crystal & space group & method & DOS(E$_{F}$) [per eV per atom] \\
\hline
rhombohedral MgAg$_{6}$Zn$_{8}$ & R$\bar{3}$ & r²SCAN & 0.30 \\
rhombohedral Cs$_{2}$BaZn$_{3}$F$_{12}$ & R$\bar{3}$m & r²SCAN & 0.23 \\
orthorhombic BaRhPuS$_{3}$ & Cmcm & r²SCAN & 0.26 \\
cubic CuAsF$_{6}$ & Fm$\bar{3}$m & r²SCAN & 0.12 \\
rhombohedral Au$_{4}$Zn$_{3}$ & R$\bar{3}$m & r²SCAN & 0.27 \\
monoclinic Pd$_{4}$Zn$_{3}$In$_{2}$ & C2/m & r²SCAN & 0.27 \\
chi-phase Mo$_{5}$Re$_{24}$ & - & r²SCAN & 0.94 \\
shandite-type Pd$_{3}$Pb$_{2}$S$_{2}$ & - & r²SCAN & 0.26 \\